Simulation summary

crystal  symmetry  method  result
In2WN2  P63/mmc  PET-MAD, harmonic, on a structure that the potential relaxed and DFT didn't  wavenumber of the lowest-lying q = 0 optical phonon computed with an ML potential (negative for an unstable mode) 11 1/cm; maximum phonon frequency at Γ from a machine-learned interatomic potential (no NAC) 763 1/cm; phonon ω_min over cell-doubling q (ML potential, < 0 if imaginary) 7 1/cm; frequency of the most unstable phonon mode with a machine-learned interatomic potential (negative, or 0 if all modes are stable) 0 1/cm; upper limit of the phonon spectrum predicted by an ML potential 763 1/cm; mean phonon frequency ⟨ω⟩ (MLIP) 295 1/cm
NiGe4  P-3m1  PET-MAD, harmonic, on a structure that the potential relaxed and DFT didn't  wavenumber of the lowest-lying q = 0 optical phonon computed with an ML potential (negative for an unstable mode) 7 1/cm; maximum phonon frequency at Γ from a machine-learned interatomic potential (no NAC) 288 1/cm; phonon ω_min over cell-doubling q (ML potential, < 0 if imaginary) 3 1/cm; frequency of the most unstable phonon mode with a machine-learned interatomic potential (negative, or 0 if all modes are stable) 0 1/cm; upper limit of the phonon spectrum predicted by an ML potential 288 1/cm; mean phonon frequency ⟨ω⟩ (MLIP) 171 1/cm
Y3GeTaCl5  Pm  PET-OMat, harmonic, on a structure that the potential relaxed and DFT didn't  wavenumber of the lowest-lying q = 0 optical phonon computed with an ML potential (negative for an unstable mode) -2 1/cm; maximum phonon frequency at Γ from a machine-learned interatomic potential (no NAC) 286 1/cm; phonon ω_min over cell-doubling q (ML potential, < 0 if imaginary) -2 1/cm; upper limit of the phonon spectrum predicted by an ML potential 301 1/cm
GdInO2  C2/m  PET-OMat, harmonic, on a structure that the potential relaxed and DFT didn't  wavenumber of the lowest-lying q = 0 optical phonon computed with an ML potential (negative for an unstable mode) -11 1/cm; maximum phonon frequency at Γ from a machine-learned interatomic potential (no NAC) 574 1/cm; phonon ω_min over cell-doubling q (ML potential, < 0 if imaginary) -11 1/cm; upper limit of the phonon spectrum predicted by an ML potential 595 1/cm
Fe3SnSi  Pmm2  PET-OMat, harmonic, on a structure that the potential relaxed and DFT didn't  wavenumber of the lowest-lying q = 0 optical phonon computed with an ML potential (negative for an unstable mode) -13 1/cm; maximum phonon frequency at Γ from a machine-learned interatomic potential (no NAC) 400 1/cm; phonon ω_min over cell-doubling q (ML potential, < 0 if imaginary) -16 1/cm; frequency of the most unstable phonon mode with a machine-learned interatomic potential (negative, or 0 if all modes are stable) -16 1/cm; upper limit of the phonon spectrum predicted by an ML potential 406 1/cm
ScS2  P2/c  PET-MAD, harmonic, on a structure that the potential relaxed and DFT didn't  wavenumber of the lowest-lying q = 0 optical phonon computed with an ML potential (negative for an unstable mode) 15 1/cm; maximum phonon frequency at Γ from a machine-learned interatomic potential (no NAC) 471 1/cm; phonon ω_min over cell-doubling q (ML potential, < 0 if imaginary) 6 1/cm; frequency of the most unstable phonon mode with a machine-learned interatomic potential (negative, or 0 if all modes are stable) 0 1/cm; upper limit of the phonon spectrum predicted by an ML potential 473 1/cm; mean phonon frequency ⟨ω⟩ (MLIP) 221 1/cm
SrMg4O5  Pmmn  PET-MAD, harmonic, on a structure that the potential relaxed and DFT didn't  wavenumber of the lowest-lying q = 0 optical phonon computed with an ML potential (negative for an unstable mode) 11 1/cm; maximum phonon frequency at Γ from a machine-learned interatomic potential (no NAC) 691 1/cm; phonon ω_min over cell-doubling q (ML potential, < 0 if imaginary) 5 1/cm; frequency of the most unstable phonon mode with a machine-learned interatomic potential (negative, or 0 if all modes are stable) 0 1/cm; upper limit of the phonon spectrum predicted by an ML potential 691 1/cm; mean phonon frequency ⟨ω⟩ (MLIP) 358 1/cm
BaSn2O5  Cmmm  PET-MAD, harmonic, on a structure that the potential relaxed and DFT didn't  wavenumber of the lowest-lying q = 0 optical phonon computed with an ML potential (negative for an unstable mode) 111 1/cm; maximum phonon frequency at Γ from a machine-learned interatomic potential (no NAC) 697 1/cm; phonon ω_min over cell-doubling q (ML potential, < 0 if imaginary) 40 1/cm; frequency of the most unstable phonon mode with a machine-learned interatomic potential (negative, or 0 if all modes are stable) 0 1/cm; upper limit of the phonon spectrum predicted by an ML potential 783 1/cm; mean phonon frequency ⟨ω⟩ (MLIP) 321 1/cm
Cu3VO3  P-3  PET-MAD, harmonic, on a structure that the potential relaxed and DFT didn't  wavenumber of the lowest-lying q = 0 optical phonon computed with an ML potential (negative for an unstable mode) 9 1/cm; maximum phonon frequency at Γ from a machine-learned interatomic potential (no NAC) 736 1/cm; phonon ω_min over cell-doubling q (ML potential, < 0 if imaginary) 3 1/cm; frequency of the most unstable phonon mode with a machine-learned interatomic potential (negative, or 0 if all modes are stable) 0 1/cm; upper limit of the phonon spectrum predicted by an ML potential 737 1/cm; mean phonon frequency ⟨ω⟩ (MLIP) 291 1/cm
Ni3MoO6  P21/c  PET-OMat, harmonic, on a structure that the potential relaxed and DFT didn't  wavenumber of the lowest-lying q = 0 optical phonon computed with an ML potential (negative for an unstable mode) 73 1/cm; maximum phonon frequency at Γ from a machine-learned interatomic potential (no NAC) 843 1/cm; phonon ω_min over cell-doubling q (ML potential, < 0 if imaginary) 46 1/cm; frequency of the most unstable phonon mode with a machine-learned interatomic potential (negative, or 0 if all modes are stable) 0 1/cm; upper limit of the phonon spectrum predicted by an ML potential 843 1/cm; mean phonon frequency ⟨ω⟩ (MLIP) 348 1/cm
CoHf2Se6  P-3m1  PET-MAD, harmonic, on a structure that the potential relaxed and DFT didn't  wavenumber of the lowest-lying q = 0 optical phonon computed with an ML potential (negative for an unstable mode) 7 1/cm; maximum phonon frequency at Γ from a machine-learned interatomic potential (no NAC) 271 1/cm; phonon ω_min over cell-doubling q (ML potential, < 0 if imaginary) 4 1/cm; frequency of the most unstable phonon mode with a machine-learned interatomic potential (negative, or 0 if all modes are stable) 0 1/cm; upper limit of the phonon spectrum predicted by an ML potential 271 1/cm; mean phonon frequency ⟨ω⟩ (MLIP) 147 1/cm
Zn2MoO5  Pnma  PET-MAD, harmonic, on a structure that the potential relaxed and DFT didn't  wavenumber of the lowest-lying q = 0 optical phonon computed with an ML potential (negative for an unstable mode) -78 1/cm; maximum phonon frequency at Γ from a machine-learned interatomic potential (no NAC) 914 1/cm; phonon ω_min over cell-doubling q (ML potential, < 0 if imaginary) -76 1/cm; frequency of the most unstable phonon mode with a machine-learned interatomic potential (negative, or 0 if all modes are stable) -78 1/cm; upper limit of the phonon spectrum predicted by an ML potential 936 1/cm